Simulation summary

| formula | space group | functional | elastic shear modulus [GPa] | E [GPa] |
|---|---|---|---|---|
| Y₆GaTe₂S₃ | C2/m, monoclinic | r2SCAN+rVV10 | 47 | 118 |
| Hf₃ZrTc₂ | P4/mmm, tetragonal | r2SCAN meta-GGA | 65 | 168 |
| Sc₄Sb₃S | Cmmm, orthorhombic | GGA-PBEsol | 44 | 112 |
| ZrNbSb | I4/mmm | GGA-PBEsol | 42 | 114 |
| CaZrSb | I4/mmm, tetragonal | r2SCAN meta-GGA | 35 | 87 |
| Ce₂ZrN₃ | Immm, orthorhombic | r2SCAN meta-GGA | 102 | 253 |
| LiRhSn4 | I4/mcm | r2SCAN+rVV10 | 51 | 124 |
| Zr₄Co₇Ge₆ | Im-3m, cubic | r2SCAN meta-GGA | 107 | 263 |